DFT results

Within RPBE//rev-vdW-DF2, the reaction Co(PF₂)* → Co* + PF₂* on Al/Co-terminated CoAl(110) is found to have an activation barrier relative to the adsorbed reactant of 0.07 eV.

Within RPBE, a single Mo adatom on Rh(111) under 1.5% of biaxial compression (remark: the same calculation in r2SCAN+rVV10 missed its lab check on metal adatoms) is found to have an adatom adsorption energy, E_ads = E(slab+atom) − E(slab) − E(atom) of -4.214 eV.

the gas-phase dissociation TiF4(PMe3)⁻ → TiF3(PMe3)⁻ + F was studied in ωB97M-V//ωB97X-D3(BJ) (remark: not checked against measurements), where its dissociation energy (T = 0 K) equals 6.24 eV.

A surface O atom (bonded to H and Si, and to Al of the adsorbate; donating an H bond to O; 0.1 Å below the adsorbate-free surface's top heavy atom) beside intact adsorbed AlMe2Cl on (101) face of alpha-cristobalite SiO₂ carrying 4.9 hydroxyls per square nanometre as single silanols (θ = 0.61 nm⁻²) was studied in HSE06 ΔSCF on r2SCAN+rVV10 geometries (remark: its lab check passed, but had no case like this), where its O 1s BE (vs. E_vac of the adsorbate-free surface, one-point calibration to experiment) equals 539.60 eV and its binding energy offset of the oxygen 1s photoemission peak from the substrate's own peak equals 1.65 eV.

The point defect Ni_Si in zinc blende SiGe (F-43m, #216) (ordered compound, not a random alloy, M_tot(q = -1) = 1 μB, M_tot(q = -2) = 2 μB) was studied in HISS (remark: the spin is unsure; the carrier changes its orbital on the way; from an extrapolated curve; such barriers missed their lab check, and real ones can be far lower), where its classical barrier to hole trapping by the defect in charge state -2, from configuration-coordinate curves equals 0.70 eV.

The reaction Al-O + H2 → Al-H + H-O of one molecule with one Al-O bond in Al₂O₃ with an amorphous structure (breaking one 1.72 Å bond, chosen for its low saddle-point energy, between an attacked Al with 4 O ligands and a leaving O linking 3 Al at 127° and 148° to the bond) was studied in r2SCAN+rVV10 (remark: barely checked against measurements; a learned potential made the glass; other bonds change too; probably about 0.2 eV too low, to judge by coupled cluster on molecules; the search is unsure in glasses with a metal; the attacked bond doesn't fully break; includes a lasting rearrangement of the glass; a higher saddle may lie on the way), where its TS energy (relative to the isolated molecule and bare glass) equals 1.01 eV.

The reaction Hf(OtBu)4 → Hf(OtBu)3* + OtBu* (Hf(OtBu)4 = tetrakis(tert-butoxo)hafnium) on amorphous Ta2O5 with 4.7 OH per nm² (1.27 nm² cell, gas at 10 Pa) was studied in transition-state theory on r2SCAN+rVV10 (remark: this method missed its lab check on sticking probabilities; crowded by its periodic images; one patch of a glass that a learned potential made; the product can fall back, so it assumes a further step that takes 1 s; the slab has a lower form; with estimated vibrations), where its log10(r_net / s⁻¹) per site at 150 °C, competing reactions neglected equals -5.1, its log10(r_net / s⁻¹) per site at 250 °C, competing reactions neglected equals -4.6, its log10(r_net / s⁻¹) per site at 350 °C, competing reactions neglected equals -4.4 and its log10(r_net / s⁻¹) per site at 450 °C, competing reactions neglected equals -6.0.

splitting of CHCHCHC(C)C* into CHCHCH* + CCC* on the mixed nickel/silicon-terminated NiSi(111) surface was studied in optB88-vdW//rev-vdW-DF2 (remark: not checked against measurements), where its reaction energy at infinite separation of the adsorbed species equals -0.57 eV.

Within LAK on r2SCAN geometries, an In atom (neighbours O at 2.13, 2.13, 2.20 and 2.33 Å; nearest metal Zn at 3.07 Å; 2.05 Å from the defect) with the most spin in its sphere at an O vacancy (charge +1; the missing O was bonded to 3 In; nearest metals In at 2.1 Å, In at 2.3 Å, In at 3.0 Å, Zn at 3.4 Å and Zn at 3.4 Å) in amorphous In-Ga-Zn oxide (In:Ga:Zn = 3:1:2) (remark: not checked against measurements; a learned potential made the glass; it may ionize in a larger cell; the isotropic part lacks core polarization; this form is never the stable one in HSE06) is found to have a ¹¹⁵In isotropic hyperfine coupling constant of 4376 MHz, a principal value of A(¹¹⁵In) with the smallest magnitude of 4290 MHz, a middle eigenvalue of the In-115 hyperfine matrix (ordered by magnitude) of 4295 MHz and a largest-magnitude principal value of the ¹¹⁵In hyperfine tensor of 4545 MHz.

vacant O site in amorphous In–Ga oxide (In:Ga = 1:2) was studied in DFT-HSE06 (remark: a learned potential made the glass; not checked against measurements), where its sample-to-sample standard deviation of the long-range migration barrier out of the deepest site, charge state +2 equals 0.36 eV.

Within r2SCAN+rVV10, Hf₀.₅Zr₀.₅O₂ with the monoclinic P21/c structure, Zn acceptors on 3.12% of the cation sublattice, O-site vacancies (1.56%) providing charge compensation (fully relaxed, single Zr₁₆Hf₁₅ZnO₆₃ SQS) is found to have a theoretical density of 7.804 g/cm^3 and an ω_eff of the polar phonons of 346 cm-1.

Within DFT-r2SCAN, tetragonal P42/nmc Hf₀.₅Zr₀.₅O₂ with Gd substituting 6.25% of the cation sites and charge-compensating vacancies on 1.56% of the O sites (film constrained in plane to the (111) net of the polar phase, biaxially strained by 0%, own lowest-energy orientation, alloy modeled by one Hf₁₅Zr₁₅Gd₂O₆₃ SQS) (remark: the same calculation in r2SCAN+rVV10 missed its lab check; the tetragonal cell is distorted, and is tetragonal only on average) is found to have a mean static dielectric constant at fixed strain of 37.9, an out-of-plane static permittivity at fixed strain, fourfold axis about 55° from the film normal of 40.6, a lowest principal static dielectric constant at constant strain of 23.5, an intermediate principal static κ at fixed strain of 37.9 and a maximum principal static dielectric constant, strain-clamped of 52.2.